compound  space group  functional  remark  magnetic moment [μB per atom]  experimental value
CaAg2GeTe4  I-42m  DFT-HSE06  -  0.0  -
Th2NbN3  No. 71  DFT-r2SCAN  -  0.0  -
HfZr5N8  Cm  DFT-r2SCAN  -  0.0  -
YHg2  No. 191  DFT-r2SCAN  -  0.1  -
AcBr2F  No. 160  vdW-DF-cx  -  0.0  -
KZn2O2  No. 139  DFT-r2SCAN  -  0.0  -
osmium dioxide  No. 136  DFT-r2SCAN  -  0.0  -
MgNb2O4  No. 194  DFT-r2SCAN  -  0.0  -
V4PtB4  No. 71  DFT-r2SCAN  the magnetic order is undecided  0.0  -
K5Fe8S10  No. 87  DFT-r2SCAN  the magnetic order is undecided  0.0  -
GeSb2O5  No. 36  r2SCANh  -  0.0  -
strontium metatantalate  No. 162  HSEsol  -  0.0  -
CaPtRh2O6  No. 65  DFT-r2SCAN  -  0.2  -
potassium iodide  No. 194  r2SCAN+rVV10  -  0.0  -
CoNi3  No. 194  DFT-r2SCAN  -  1.0  CoNi3 (Fm-3m): saturation moment per atom = 0.9 μB (extrapolated to 0 K and infinite field, magnetic induction)
Li8TcO6  No. 148  r2SCANh  -  0.0  -
neodymium monoxide  No. 225  DFT-r2SCAN  4f moments left out  0.0  -
KNa2CoV2O8  P-3m1  r2SCAN+rVV10  -  0.0  -
Ca3LaTaV2WO12  No. 4  r2SCAN+U  -  0.0  -
Ta3V5O20  No. 1  r2SCAN+U  -  0.0  -
B5C2  No. 15  r2SCAN+rVV10  -  0.0  -
platinum sesquisulfide  No. 166  r2SCAN+rVV10  -  0.0  -
YSb3Se6  No. 14  DFT-r2SCAN  -  0.0  -
Fe8GeTe7  No. 99  DFT-r2SCAN  -  0.0  -
Li4Tl3Pb  No. 139  DFT-r2SCAN  -  0.0  -
LiBeP  R3m  DFT-r2SCAN  -  0.0  -
Ti2Nb3Co4CuGe4Si  I-4m2  DFT-r2SCAN  -  0.0  -
La2Co3Al9  No. 63  DFT-r2SCAN  the magnetic order is undecided  0.0  -
Pt13Ag3  No. 187  DFT-r2SCAN  -  0.0  -
PaNTe  No. 129  r2SCAN+D4  -  0.0  -
ReGaSi  No. 107  DFT-r2SCAN  -  0.0  -
Na3Se4  C2  vdW-DF-cx  -  0.0  -